Simulation summary

We ran HSE06 on Li4Ga3Si3O12Cl (P-43n, cubic) and found that its ε_∞ is 2.45, its refractive index (RI) is 1.57, its birefringence is 0.000, its R (below E_g) is 0.049 and its α_e is 23.9 Å³ per formula unit.
We ran HSE06 with spin–orbit coupling on Zn5Te4S (Imm2) and found that its σ_aa/τ at zero doping and T = 900 K is 6.1e-05 ×10¹⁸ per Ω m s, its σ_b/τ (undoped, 900 K) is 3e-05 ×10¹⁸ per Ω m s and its intrinsic electrical conductivity in the c direction divided by the relaxation time at 900 K is 4.1e-05 ×10¹⁸ per Ω m s.